DFT results

[HSE06 on r²SCAN+rVV10 geometries] Pbcn GeO₂ (001) slab model (α-PbO₂ prototype, 2 cation layers, no substrate), indexed with a = 4.3 Å, b = 5.3 Å, c = 4.8 Å, no adsorbates (remark: not checked against measurements): total energy of the uncleaved crystal relative to that of bulk rutile (space group P42/mnm) = 114.9 meV per cation
[r²SCAN+rVV10] brookite TiO₂(001) (Pbca, free-standing slab, 3 cation layers), indexed with a = 9.2 Å, b = 5.4 Å, c = 5.1 Å, no adsorbates (remark: not checked against measurements; these methods wrongly put other TiO2 phases below rutile): total energy of the uncleaved crystal relative to that of bulk rutile (space group P42/mnm) = -15.8 meV per cation